{"formula": "ScTi2Co3 intermetallic", "sg": "P4/mmm, no. 123", "xc": "DFT (r2SCAN)", "crystallographic density D_x [g/cm³]": 6.25, "energy relative to competing phases [meV atom⁻¹]": -5, "atomisation energy per atom [eV/atom]": 4.99, "electronic density of states at the Fermi level N(E_F) [per eV per atom]": 0.38}
{"formula": "SrWN3 (strontium tungsten nitride)", "sg": "P21/c, no. 14", "xc": "DFT (r2SCAN)", "crystallographic density D_x [g/cm³]": 5.92, "energy relative to competing phases [meV atom⁻¹]": 112, "atomisation energy per atom [eV/atom]": 5.58}
{"formula": "ordered GaSe0.5S0.5", "sg": "P-3m1, no. 164", "xc": "r2SCAN+rVV10", "crystallographic density D_x [g/cm³]": 4.51, "energy relative to competing phases [meV atom⁻¹]": 11, "atomisation energy per atom [eV/atom]": 3.67}
{"formula": "MgBeSi2As4", "sg": "I-4, no. 82", "xc": "DFT (r2SCAN)", "crystallographic density D_x [g/cm³]": 3.82, "energy relative to competing phases [meV atom⁻¹]": 47, "atomisation energy per atom [eV/atom]": 3.60}